DFT results

When a sheet of Nb2CO2 (isotropic in-plane strain of +2%) is calculated with PBEsol, the work function is 5.7 eV.
When AuInSTe (R3m, No. 160) (under 1.5 GPa pressure) is calculated with PBE, the volume is 28 Å³/atom.
We ran GW (G0W0 from PBE) on Rb2KTaO8 (I-42m) and found that its calculated smallest direct gap is 6.393 eV.
We ran SevenNet-l3i5 (machine-learned potential) on MoRuSi (F-43m, No. 216) and found that its longitudinal speed of sound in a polycrystal is 5.506 km/s, its transverse speed of sound in a polycrystal is 1.690 km/s and its elastic Debye temperature is 227.1 K.